Simulation summary

compound	case	method	remark	E$_{a}$ relative to separately adsorbed reactants [eV]
reaction Cu(iPr-amd)* + H* → Cu* + HiPr-amd* on Al-terminated θ-CuAl2(001)	HiPr-amd: N,N'-diisopropylacetamidine, iPr-amd: N,N'-diisopropylacetamidinate	rev-vdW-DF2	this method missed its lab check; the saddle is only one stage's, and another may be higher; DFT didn't follow the whole path	1.39
reaction Ir(CH2CHCHCH2)(Cp)* + O* → Ir(CH2CHCHCH2)* + cyclo[CH(O)CHCHCHCH]* on Ir(211)	-	r2SCAN+rVV10//rev-vdW-DF2	the same calculation in rev-vdW-DF2 missed its lab check; the barrier may be far too high, as the path may not begin at the reactant's lowest pose; DFT didn't follow the whole path	3.78
the reaction NH2* + O* → NH* + OH* on Si-terminated C54-TiSi2(111)	-	r2SCAN+rVV10//rev-vdW-DF2	the same calculation in rev-vdW-DF2 missed its lab check; the surface itself rearranges	0.99
surface reaction NH$_{3}$(ads) + Cl(ads) → NH$_{2}$(ads) + HCl(ads) on Mo/N-terminated β-Mo$_{2}$N(001)	-	r2SCAN+rVV10//rev-vdW-DF2	the same calculation in rev-vdW-DF2 missed its lab check; the program warned about an electronic state; the top lies below the separated reactants or products	1.78
reaction MoO2(acac)2* + O* → MoO2(CH3C(O)CHC(CH2)O)(acac)* + OH* on Mo(321)	acac: acetylacetonate	rev-vdW-DF2	this method missed its lab check; the barrier may be far too high, as the path may not begin at the reactant's lowest pose	1.84
CHICO* + O* → CICO* + OH* on Ru(0001)	-	optB88-vdW//rev-vdW-DF2	the same calculation in rev-vdW-DF2 missed its lab check; further bonds break past the saddle; the top lies below the separated reactants or products	1.87
Langmuir–Hinshelwood step Al(CH$_{3}$)$_{3}$Cl* + WCl$_{4}$* → Al(CH$_{3}$)$_{2}$Cl* + W(CH$_{3}$)Cl$_{4}$* on W(110)	-	r2SCAN+rVV10//rev-vdW-DF2	the same calculation in rev-vdW-DF2 missed its lab check; a bond is so stretched that an adsorbate may be little more than its pieces; the barrier may be far too high, as the path may not begin at the reactant's lowest pose; the path may not begin at the reactant's pose; only an estimate, as no saddle converged	2.00
elementary step ScCl$_{2}$* + H* → ScCl* + HCl* on Al/Sc-terminated Al$_{3}$Sc(111)	-	r2SCAN+rVV10//rev-vdW-DF2	the same calculation in rev-vdW-DF2 missed its lab check; only an estimate, as no saddle converged	3.03
reaction between adsorbed RhH(PF$_{3}$)$_{4}$ and one hydrogen adatom giving surface-bound Rh(PF$_{3}$)$_{4}$ and H$_{2}$ on the Si-terminated (011) face of MnP-structured RhSi (axes chosen so that b < a < c)	-	r2SCAN+rVV10//rev-vdW-DF2	the same calculation in rev-vdW-DF2 missed its lab check	0.45
surface reaction Si$_{3}$H$_{8}$_ads + Br_ads → SiH$_{3}$SiH$_{2}$SiH$_{2}$_ads + HBr_ads on Si-terminated TaSi$_{2}$(10$\bar{1}$2)	-	rev-vdW-DF2	this method missed its lab check	1.53
Pt(CH$_{2}$CHCH$_{2}$)$_{2}$* + H* → Pt(CH$_{2}$CHCH$_{2}$)* + CH$_{3}$CHCH$_{2}$* on the Si-terminated PtSi(011) surface (b < a < c)	-	RPBE//rev-vdW-DF2	the saddle is only one stage's, and another may be higher; DFT didn't follow the whole path	1.94
the reaction Ti(N(CH3)2)2Cl2* + Al(C2H5)2* → Ti(N(CH3)2)2Cl* + Al(C2H5)2Cl* on Al-terminated Al3Ti(110)	-	r2SCAN+rVV10//rev-vdW-DF2	the same calculation in rev-vdW-DF2 missed its lab check; may include the slab's own magnetism	0.60
cyclo[CCHCH(O)CHCHCH]* + O* → cyclo[CCCH(O)CHCHCH]* + OH* on Rh(211)	-	RPBE//rev-vdW-DF2	-	1.16
reaction RuCl2(CO)3* + AlH2* → RuCl(CO)3* + AlH2Cl* on the Al-terminated RuAl(100) surface	-	r2SCAN+rVV10//rev-vdW-DF2	the same calculation in rev-vdW-DF2 missed its lab check; only an estimate, as no saddle converged	0.71
CH$_{3}$CH(CH$_{3}$)NC(CH$_{3}$)NC(CH$_{2}$)CH$_{2}$* + O* → CH$_{3}$CH(CH$_{2}$)NC(CH$_{3}$)NC(CH$_{2}$)CH$_{2}$* + OH* on Cu(111)	-	rev-vdW-DF2	this method missed its lab check	1.18
CH$_{3}$CC* + O* → CH$_{2}$CC* + OH* on Co(0001)	-	r2SCAN+rVV10//rev-vdW-DF2	the same calculation in rev-vdW-DF2 missed its lab check	1.37
the reaction CH3CH(CH3)NCHCNC(CH2)CH3* + O* → CH3CH(CH3)NCHCNC(CH2)CH2* + OH* on Ni(111)	-	optB88-vdW//rev-vdW-DF2	the same calculation in rev-vdW-DF2 missed its lab check; the barrier may be too low, as DFT didn't follow the whole path	1.22
MoOCl$_{4}$* + SiCl$_{3}$* → MoOCl$_{3}$* + SiCl$_{4}$* on tetragonal MoSi$_{2}$(112) (Si termination)	-	RPBE//rev-vdW-DF2	the surface itself rearranges; a lower path, on which other bonds change too, may exist; a much lower path may exist; further bonds break past the saddle	2.19
*Ta(NH$_{2}$)F$_{4}$ + *H → *Ta(NH$_{2}$)F$_{3}$ + *HF step over N-terminated ε-phase TaN(10$\bar{1}$1)	-	RPBE//rev-vdW-DF2	a reactant or product has no intact minimum	2.15